DFT results

Pd<sub>2</sub>Pt<sub>3</sub>(110) surface (#139), 3.9 Å thin film
functional: N12
density of states within about 0.2 eV of the Fermi energy: 1.953 states/eV per atom

ZrCo2Ni4, (101) film, about 11 Å thick (on the ordered crystal's own axes), with Pd for the outermost Ni
functional: DFT (PBEsol)
density of states within about 0.2 eV of the Fermi energy: 1.125 states/eV per atom
spin polarization near E<sub>F</sub>: -44.57 %
maximum local spin moment: 1.678 Bohr magnetons

Cu<sub>4</sub>MgP<sub>2</sub> (#12)
functional: DFT-LDA
density of states within about 0.4 eV of the Fermi energy: 0.145 states/eV per atom

H<sub>4</sub>MgNa<sub>2</sub>O<sub>8</sub>S<sub>2</sub> (#2), P on the O site (P<sub>O</sub>) (site 4 of 4), 1 of 16 replaced
functional: DFT-LDA
M<sub>tot</sub> per cell: 1 Bohr magnetons
maximum local spin moment: 0.606 Bohr magnetons